DFT results

indium tin oxide (InSnO₂) (space group R3̄m) | r2SCAN meta-GGA | B_0: 121 GPa
gold antimonide (Au₈Sb) (space group I4/mmm) | r2SCAN meta-GGA | R at λ = 450 nm: 57 % | R at λ = 550 nm: 69 % | R at λ = 633 nm: 76 % | R at λ = 650 nm: 76 %
Ti₂Co₅SiB₂ (space group P4/mbm) | r2SCAN meta-GGA | magnetization M: 0.30 Bohr magnetons per atom
intermetallic CsAuPb₂ (space group Cmcm) | r2SCAN meta-GGA | Fermi-level density of states g(E_F) in the presence of SOC: 0.29 per eV per atom
strontium calcium cadmium phosphide (SrCaCdP₂) (space group Cmc2₁) | r²SCAN+rVV10 shifted to the HSE06 gap | a-axis refractive index at 589 nm: 3.31 | refractive index at 589 nm for light polarized along b: 3.46 | c-axis refractive index at 589 nm: 3.30
intermetallic Sc₃Ga₄ (space group Immm) | r2SCAN meta-GGA | mean net atomic charge of Sc from Bader analysis: 1.40 e | mean net atomic charge of Ga from Bader analysis: -1.05 e
TlRhF6 (space group C2/m) | r²SCAN+rVV10 | average Bader volume of Tl: 15.3 Å^3 | average Bader volume of Rh: 11.8 Å^3 | average Bader volume of F: 13.2 Å^3
Ba₂CaYCo₈O₁₄ (space group P1) | r²SCAN+U shifted to the HSE06 gap | principal refractive index at 589 nm (29° from a): 2.21 | RI at 589 nm (27° from the c axis): 2.29 | 589 nm refractive index along an indicatrix axis inclined at 58° to b: 2.32
Ti4Nb2Ge3C3 (space group C2/c) | r2SCAN meta-GGA | resistivity–mean free path product along the worst axis: 20.3 ×10⁻¹⁶ Ω m²
cesium rubidium aluminum antimonide (CsRb₂AlSb₂) (space group Ibam) | r²SCAN+rVV10 shifted to the HSE06 gap | a-axis refractive index at 589 nm: 2.78 | refractive index at 589 nm for light polarized along b: 2.69 | c-axis refractive index at 589 nm: 3.25
SrAgAuAl2 (space group Imm2) | r2SCAN meta-GGA | calculated bandgap energy: 0.00 eV
Rb₂MoO₃(SeO₃) (space group Pnma) | r²SCAN shifted to the HSE06 gap | lowest photon energy with direct absorption coefficient α_dir ≥ 1 μm⁻¹: 4.54 eV | calculated blueshift of the absorption onset from the bandgap: 0.08 eV | lowest photon energy with direct absorption coefficient α_dir ≥ 10 μm⁻¹: 5.12 eV | direct absorption coefficient at 589 nm: 0.00 per μm | ideal PCE at 0.5 μm absorber thickness (direct transitions only): 0.0 %